DFT results

When Ru2B3 (space group P63/mmc) (-1% biaxial strain in the (0001) plane) is calculated with LDA, the calculated electronic band gap is 0.00 eV.
We ran GGA-PBEsol on PbZrO3 (lead(II) zirconate) (space group Pm-3m, #221) (at 6 GPa) and found that its calculated electronic band gap is 2.36 eV.
We ran GGA-PBE on ilmenite-type potassium metaantimonate and found that its calculated electronic band gap is 3.04 eV.
We ran GW (G₀W₀@PBE) on wurtzite AlP (space group P63mc) (at 4 GPa) and found that its calculated electronic band gap is 2.73 eV. In the lab, AlP (F-43m) at ambient pressure shows a band gap of 2.45 eV (300 K, indirect).
When wurtzite CdSe (space group P63mc) (+1.6% biaxial strain in the (11-20) plane) is calculated with GGA-PBE, the calculated electronic band gap is 0.42 eV. As measured, unstrained CdSe (α, P63mc) has a band gap of 1.74 eV (298 K).
We ran PBE+D4 on NaLi2Sb (space group Fm-3m) and found that its calculated electronic band gap is 0.70 eV.
We ran r²SCAN on Zr5CrN6 (space group Pmmm) (on the lattice of Zr5TiN6) and found that its calculated electronic band gap is 0.00 eV.
We ran GGA-PBE on Cu2GaInS4 (space group I-4) and found that its calculated electronic band gap is 0.32 eV.